Calculated properties

[DFT-r2SCAN] TiSc2B4H2 (space group R-3m): ΔHf = -0.86 eV atom⁻¹
[DFT-r2SCAN] LaAcAl2O6 (lanthanum actinium aluminum oxide) (space group P4/mmm): ΔHf = -3.60 eV atom⁻¹
[r2SCAN+rVV10] sodium stannite (space group P212121): ΔHf = -1.59 eV atom⁻¹
[DFT-r2SCAN] beryllium molybdate (space group I-4): ΔHf = -2.36 eV atom⁻¹
[r2SCAN+U] NiCoTi2O6 (nickel cobalt titanium oxide) (space group R3): ΔHf = -2.49 eV atom⁻¹
[HSE06+D3] AgHg2GaTe4 (space group Pm): ΔHf = -0.22 eV atom⁻¹
[DFT-r2SCAN] Na3LuSi2O6(OH)2 (space group C2/c): ΔHf = -2.53 eV atom⁻¹
[DFT-r2SCAN] Zr3InB (zirconium indium boride) (space group Pm-3m): ΔHf = -0.51 eV atom⁻¹